{"compound": "monoclinic HfO2", "system": "hydrogen–nitrogen complex (H(i)–N(i)), total magnetization (μB): 0 for q = 0, 1 for q = -1", "method": "DD-r2SCAN", "remark": "a lower electronic state was found; one charge is never the lowest (negative U); the host also self-traps holes; from an extrapolated curve; such barriers missed their lab check, and real ones can be far lower", "nonradiative hole capture barrier in the Marcus approximation, charge state -1 before capture [eV]": 0.05}
{"compound": "diamond cubic Si", "space_group": "Fd-3m", "system": "platinum–tin complex (Pt(Si)–Sn(Si)), total magnetization (μB): 1 for q = +1, 0 for q = 0", "method": "DD-r2SCAN", "remark": "the spin is unsure; such barriers missed their lab check, and real ones can be far lower", "nonradiative hole capture barrier in the Marcus approximation, charge state 0 before capture [eV]": 0.08}